Computed values

Within transition-state theory on rev-vdW-DF2//r²SCAN+rVV10 (no better than guessing on published processes), the initial uptake of (2,4-dimethylpentadienyl)(ethylcyclopentadienyl)ruthenium after the inhibitor ethanol (100 Pa; a layer with a one-molecule gap in each cell wherever it stays) on bare TiN(100) versus amorphous Si3N4 with 4.3 NH2 and 4.3 NH per nm² (precursor at 10 Pa) (remark: this method missed its lab check on sticking probabilities; first steps on ideal surfaces, not a film's selectivity; one patch of a glass that a learned potential made; the limits are for a further step that takes 1 s or no time; the slab has a lower form; this approach missed its lab check on selectivity; uptake on Si3N4 is rough; uptake on TiN(100) is rough) is found to have a lower limit of log10 of the uptake rate on TiN(100) over that on Si3N4 (150 °C) of -42.6 and a upper limit of log10 of the uptake rate on TiN(100) over that on Si3N4 (150 °C) of -35.4.